Formula, Symmetry, Method, V/N [A^3/atom]
rhombohedral SnGeCS, R3m, PET-OMAD-S (machine-learned potential), 19